Calculated properties

With r²SCAN with spin-orbit coupling, we obtain for thallium monosulfide (TlS) in C2 a VBM spin splitting (r2SCAN) of 2 meV, a Rashba parameter at the VBM (r2SCAN) of 0.12 eV Å, a single-axis spin fraction at the valence band edge in r²SCAN of 90 %, a r2SCAN overall share of valence-band-edge spins along a single axis of 90 % and a r2SCAN spin splitting at the conduction band minimum of 119 meV.
Calculations on Rb6Fe2Ge5As7 in R3m with GGA-PBEsol yield an E_f of -0.24 eV per atom.
With r2SCAN meta-GGA, we obtain for Li2ZnO2 in Pc a density ρ of 3.96 g/cc and a crystal binding energy relative to isolated atoms of 3.87 eV per atom.
With GGA-PBE, we obtain for Li2AgAl in F-43m a net spin moment of 0.00 μ_B/atom.